{"formula": "Hf4TiCN4", "sg": "Cm", "case": "neutral C-on-N antisite (site 4 of 4), 30-atom cell", "xc": "GGA-PBE", "average nearest-neighbor outward relaxation at the defect site [Å]": -0.023, "maximum host-atom displacement [Å]": 0.032}
{"formula": "CuPt-ordered InGaSb2", "sg": "R3m", "case": "(11-20) surface, 6.8 Å film", "xc": "r²SCAN", "electron affinity [eV]": 4.51}
{"formula": "TaWSi4", "sg": "C2/m", "xc": "MACE-MPA-0 (machine-learned potential)", "ΔH_f [eV per atom]": -0.38}
{"formula": "ordered InSe0.75S0.25", "sg": "#6", "xc": "PBE+D3(BJ)", "direction-averaged hole mass m_h (harmonic mean) [m_0]": 0.153, "Hill shear modulus [GPa]": 15.28, "polycrystalline Young's modulus (Hill) [GPa]": 38.68, "VRH Poisson's ratio": 0.266}
{"formula": "yttria", "sg": "#114", "case": "(001) surface plane, 8.8 Å film", "xc": "optB88-vdW", "electron affinity [eV]": 1.44, "observed": "Y2O3 (Ia-3): electron affinity = 1.84 eV"}
{"formula": "ordered In0.5Ga0.5Se", "sg": "#156", "case": "freestanding sheet, 2 layers", "xc": "MACE-MPA-0+D3(BJ) (machine-learned potential)", "cleavage energy E_cl [J/m^2]": 0.32}
{"formula": "CuSi2N3", "sg": "Cmc21", "case": "(110) surface, 4.7 Å film", "xc": "HSE", "theoretical minimum vertical band gap [eV]": 4.275}
{"formula": "yttrium oxyselenide", "sg": "#164", "case": "(11-20) surface plane, 3.8 Å film", "xc": "GGA-PBE", "electron affinity [eV]": 2.59}
{"formula": "Zr2GaBi", "sg": "#38", "case": "(010) surface plane, 3.9 Å film", "xc": "PET-OMat-S (machine-learned potential)", "specific surface energy [J/m^2]": 1.29}
{"formula": "Si6C3SnGe2", "sg": "Cm", "xc": "GGA-PBE", "calculated density [g/cc]": 3.844, "mean NN distance [Å]": 2.066, "lattice parameter a [Å]": 6.251, "length of lattice vector b [Å]": 10.83, "cell parameter along the c axis [Å]": 6.330, "∠(a, c) of the conventional cell [deg]": 109.2}
{"formula": "LaIn3", "sg": "#221", "case": "Sb_In, 8.33% Sb", "xc": "LDA", "N(E) within ~0.4 eV of E_F [states/eV per atom]": 0.482}
{"formula": "YCoGa5", "sg": "P4/mmm", "case": "neutral Co interstitial, 28-atom cell, from the pure elements", "xc": "LDA", "remark": "doubtful: it includes the strain energy of another functional's geometry", "defect formation enthalpy ΔH_f [eV]": 0.37}
{"formula": "ordered MoS0.25Te1.75", "sg": "#156", "xc": "r²SCAN", "theoretical ε(lowest unoccupied) − ε(highest occupied) [eV]": 0.000}
{"formula": "In6P3Sb2As", "sg": "#8", "xc": "SevenNet-0 (machine-learned potential)", "remark": "without LO-TO splitting", "highest-frequency Γ mode without LO–TO splitting [cm-1]": 286}
{"formula": "Co3Ge2S2", "sg": "#166", "xc": "GGA-PBEsol", "calculated density [g/cc]": 6.955, "mean NN distance [Å]": 2.237, "lattice parameter a [Å]": 5.099, "cell parameter along the c axis [Å]": 12.29, "average distance from S to its 3 nearest neighbors [Å]": 2.118}
{"formula": "Mn3Ir", "case": "thin (0001)-oriented layer, about 8 Å thick, with Mg for the outermost Mn", "xc": "GGA-PBE", "workfunction [eV]": 4.15}